First-principles data

An O atom (in C8H24N4O3Ta; bonded to 2 O) of the adsorbed product of the step O-Ta(NMe2)4* + O3 → O-Ta(NMe2)3(NMeCH2-OOOH)* (earlier: Ta(NMe2)5 binds at O-H and loses NMe2 as HNMe2) on (101) surface of α-cristobalite SiO2 with a single-silanol density of 4.9 nm⁻² (θ = 0.61 nm⁻²) was studied in HSE06 ΔSCF on r²SCAN+rVV10 geometries (remark: its lab check passed, but had no case like this; the product may have lower forms; less sure, as electrons probably drifted into a level that the hole pulls down), where its binding energy E_b of the oxygen 1s level with respect to the vacuum level of the surface without adsorbates (calibrated to one measured line) equals 540.20 eV and its oxygen 1s core-electron binding energy shift (ΔCEBE) from the same level in the substrate equals 2.25 eV. Within HSE06 ΔSCF on r²SCAN+rVV10 geometries, a surface O atom (bonded to 3 Hf, and to Ti of the adsorbate; 1.1 Å below the adsorbate-free surface's top heavy atom) beside the adsorbed product of the step Ti(OiPr)4 → Ti(OiPr)3* + OiPr* on clean monoclinic HfO2(-111) slab (θ = 0.76 nm⁻²) (remark: its lab check passed, but had no case like this; the product may have lower forms) is found to have a binding energy E_b of the oxygen 1s level with respect to the vacuum level of the surface without adsorbates (calibrated to one measured line) of 535.54 eV and an oxygen 1s core-electron binding energy shift (ΔCEBE) from the same level in the substrate of 0.06 eV.